We ran r²SCAN on the (10-10) surface of Mg3La3Pd2In (P-62m) (6.5 Å film) and found that its density of states within about 0.2 eV of the Fermi level is 0.775 states/eV per atom. When TaMo3Se8 (Pmm2, #25) is calculated with HSE06+D3(BJ), the density of states within about 0.4 eV of the Fermi level is 0.220 states/eV per atom. When the (001) face of LaCoBC (P4/nmm, #129) (d_slab = 7.7 Å) is calculated with HISS (remark: doubtful), the work function is 2.02 eV. We ran HISS on the (11-20) surface of In3Te2 (R-3m) (6.5 Å film) (remark: doubtful: it includes the strain energy of another functional's geometry) and found that its surface energy is 0.26 J/m2. We ran TM on the (001) face of Nb2Mo3Si10 (Fmmm, #69) (d_slab = 11.4 Å) and found that its density of states within about 0.2 eV of the Fermi level is 0.412 states/eV per atom. We ran PBEsol on Mn2Ga2Sn (P-3m1, #164) and found that its density of states within about 0.2 eV of the Fermi level is 0.547 states/eV per atom, its spin polarisation near the Fermi level is 2.88 % and its largest spin moment on one atom is 2.196 μB. When Mg2NF (Fd-3m, #227) is calculated with SCAN+rVV10, the median energy of the optical transitions is 8.509 eV. We ran MACE-MPA-0 (machine-learned potential) on Co2PtNiCu4 (P3m1, #156) (remark: without LO-TO splitting) and found that its highest zone-center phonon is 245 cm-1. When a neutral vacancy on the Zr sublattice in ScZrSi (P-62m, #189) (27-atom supercell) is calculated with PBEsol, the density of states within about 0.4 eV of the Fermi level is 0.976 states/eV per atom. When the (10-10) face of Hf2Fe3Sn (P6_3/mmc, #194) (d_slab = 4.4 Å) is calculated with PBEsol, the surface energy is 2.57 J/m2. We ran HSE06 on the (11-20) face of NbAu2 (P6/mmm, #191) (d_slab = 9.2 Å) (remark: doubtful: it includes the strain energy of another functional's geometry) and found that its surface energy is 1.96 J/m2. We ran PBEsol on a neutral vacancy on the Ge sublattice (9-fold site) in Hf2TiNi4Ge4 (Immm, #71) (33-atom supercell) and found that its density of states within about 0.4 eV of the Fermi level is 0.467 states/eV per atom. We ran HSE06 on a neutral vanadium-on-Ge antisite defect (next to 5 Ge, 3 Mo and 2 V) in V2MoGe6 (C222, #21) (vs. pure elements, 36 atoms/cell) (remark: doubtful: it includes the strain energy of another functional's geometry) and found that its formation energy is 0.42 eV. When MgSc6Cu5 (Cmmm, #65) is calculated with MACE-MPA-0 (machine-learned potential) (remark: without LO-TO splitting), the highest zone-center phonon is 251 cm-1. When a neutral P vacancy in YbRu2P2 (I4/mmm) (25-atom cell) is calculated with MS-B86bl, the density of states within about 0.4 eV of the Fermi level is 0.494 states/eV per atom. We ran PET-OMat-S (machine-learned potential) on Na4C4P3N (Fmm2, #42) and found that its volume is 22.2 Å³/atom. We ran rVV10 on a sheet of Nb2Sn3S10 (C2/m) (1 layer) and found that its cleavage energy is 0.37 J/m2. We ran SevenNet-l3i5 (machine-learned potential) on Hf9Ta2NbO3 (P-3m1, #164) (remark: doubtful: the cell and its end members may not have kept one structure) and found that its energy of mixing from Hf3NbO and Hf3TaO in the Pm-3m structure is -4.777 meV/atom. When SrRuP2O8 (C2/m, #12) is calculated with r²SCAN, the largest spin moment on one atom is 1.246 μB. We ran r2SCAN+D3(BJ) on O replacing Cl (next to 1 Au) in Cs2CuAuCl6 (I4/mmm, #139) (substituted fraction x = 1/18) and found that its net spin moment of the cell is 1 μB and its largest spin moment on one atom is 0.507 μB. When Cd replacing Ag in AgCuAsO4 (I-4, #82) (substituted fraction x = 1/4) is calculated with AM05 (remark: doubtful: the moment doesn't fit the electron count, so bands are partly filled on this k-mesh), the calculated widest gap near the Fermi level is 0.276 eV and the calculated gap between filled and empty levels is 0.000 eV. We ran r²SCAN on the (10-10) surface of Sc3RuAl3Sn2 (P-62m) (12.0 Å film) and found that its mean distance to the nearest neighbour is 2.677 Å, its distance between the film's outermost nuclei is 10.40 Å and its shortest distance between two atoms is 2.563 Å. We ran MS0 on Lu replacing Mo in alpha-molybdenum diboride (P6/mmm, #191) (5.56% Lu substitution) and found that its density of states within about 0.4 eV of the Fermi level is 0.461 states/eV per atom. When the (110) face of Ti3Cu2 (I4/mmm, #139) (d_slab = 8.7 Å) is calculated with PBEsol, the work function is 4.30 eV.